DFT results

compound & space group & system & method & remark & result \\
\hline
Ge$_3$Pb$_5$ & Fmm2 & - & HSE06 & - & density of states within about 0.4 eV of the Fermi level 0.200 states/eV per atom \\
IrB3 & P63/mmc & C substituting for B (6-fold site), 1 in 54 & HSE12 & - & density of states within about 0.4 eV of the Fermi level 0.278 states/eV per atom \\
Co$_2$Rh$_7$ & P$\bar{3}$1m & neutral vacancy on the rhodium sublattice (V$_\text{Rh}$) (next to 2 Co and 10 Rh), 27-atom simulation cell & SOGGA & not the ground state & density of states within about 0.4 eV of the Fermi level 1.570 states/eV per atom; spin polarisation near the Fermi level -3.32 %; net spin moment of the cell 14.46 μB; largest spin moment on one atom 1.869 μB \\
Fe5Ge & P-3m1 & neutral Fe-on-Ge antisite, 36-atom cell & PBEsol & - & density of states within about 0.4 eV of the Fermi level 0.866 states/eV per atom; spin polarisation near the Fermi level -2.77 %; net spin moment of the cell 63.33 μB; largest spin moment on one atom 2.395 μB \\
monoclinic TaTe$_2$ & C2/m & antimony at the tellurium position (Sb$_\text{Te}$) (site 3 of 3), substitution level 1/18 & rev-vdW-DF2 & - & density of states within about 0.4 eV of the Fermi level 0.435 states/eV per atom \\
RuUB$_4$ & Cmmm & neutral vacancy on the boron sublattice (V$_\text{B}$) (site 2 of 3), 24-atom simulation cell & HSE06 & - & density of states within about 0.4 eV of the Fermi level 0.237 states/eV per atom; spin polarisation near the Fermi level 8.68 %; net spin moment of the cell 7.345 μB; largest spin moment on one atom 1.618 μB \\
Al$_6$Co$_5$Fe & Cmmm & - & PBEsol & - & density of states within about 0.4 eV of the Fermi level 0.433 states/eV per atom; shear modulus (Hill average) 135.4 GPa; Young's modulus (Hill average) 329.8 GPa; Poisson's ratio (Hill average) 0.218; longitudinal speed of sound in a polycrystal 7.721 km/s; transverse speed of sound in a polycrystal 4.637 km/s \\
TaIr5Al4 & P4/mmm & - & r²SCAN & - & density of states within about 0.4 eV of the Fermi level 0.193 states/eV per atom \\
Fe$_2$Nb$_2$Sc$_2$SiGe$_3$ & Cm & - & HSE06 & - & density of states within about 0.4 eV of the Fermi level 0.463 states/eV per atom \\
WC-type TaN & - & iridium at the tantalum position (Ir$_\text{Ta}$), substitution level 1/18 & HSE06 & - & density of states within about 0.4 eV of the Fermi level 0.046 states/eV per atom \\
NiSr$_2$Si$_3$ & Pmm2 & - & r²SCAN+rVV10 & - & density of states within about 0.4 eV of the Fermi level 0.385 states/eV per atom \\
Hf3PtCu2Zn3 & P31m & neutral Pt-on-Zn antisite, 27-atom cell & PBEsol & - & density of states within about 0.4 eV of the Fermi level 0.690 states/eV per atom \\
IrPtGe & F-43m & neutral Pt interstitial, 24-atom cell & r²SCAN & - & density of states within about 0.4 eV of the Fermi level 0.325 states/eV per atom \\
Ga$_6$RuSr$_2$ & P$\bar{3}$ & germanium at the gallium position (Ge$_\text{Ga}$), substitution level 1/18 & r²SCAN & - & density of states within about 0.4 eV of the Fermi level 0.397 states/eV per atom \\
InAlTe3 & R3m & - & BEEF-vdW & doubtful: the result may have an error that comes from the set-up or the analysis & density of states within about 0.4 eV of the Fermi level 0.350 states/eV per atom \\
Sn$_3$VSe$_8$ & P$\bar{3}$m1 & - & LDA & - & density of states within about 0.4 eV of the Fermi level 0.564 states/eV per atom; spin polarisation near the Fermi level 33.58 %; largest spin moment on one atom 1.010 μB \\